Calculated properties

* BaSrZr2O6 in R3m: GW (G0W0 from PBEsol) computed direct gap E_g,dir 4.905 eV